Calculated properties

clean NiSi(010) (Pnma setting, b the shortest axis), N atom (bonded to H and 2 C, and to Si of the surface) of intact adsorbed HNEt2, adsorbed at an areal density of 0.89/nm² / PBEsol ΔSCF on r²SCAN+rVV10 geometries (remark: not checked against measurements; the thin slab distorts; the surface is metastable, as it has a lower form) / core-level N 1s binding-energy shift (relative to N bonded to H and 2 C in gaseous HNEt2, after adding the adsorbate-free surface's work function) 0.91 eV
uncovered (110) face of tungsten, N atom (in NH; bonded to H, and to 3 W of the surface) of reacted NH2 (split into NH (on W) and H (on W)), adsorbed at an areal density of 0.88/nm² / PBEsol ΔSCF on r²SCAN+rVV10 geometries (remark: not checked against measurements; other products may be lower) / ΔE$_{B}$(N 1s) relative to N bound to 3 H in NH$_{3}$(g), with the adsorbate-free work function φ added to the Fermi-referenced E$_{B}$ -2.93 eV